First-principles data

Calculations on an O atom (bonded to 2 In and 1 Ga; 3.74 Å from the defect) at interstitial H (charge -1; as a hydroxyl; nearest metals Ga at 2.5 Å, In at 2.6 Å, Zn at 2.8 Å, In at 3.0 Å and In at 3.1 Å) in low-density a-InGaZnO4 (ρ = 5.24 g/cm³) with HSE06 on r2SCAN geometries (remark: such values missed their lab check; a learned potential made the glass; metals trap two of the electrons, and in HSE06 such forms are almost never as stable as charge +1) yield a quadrupole coupling C_Q of ¹⁷O of 4.51 MHz.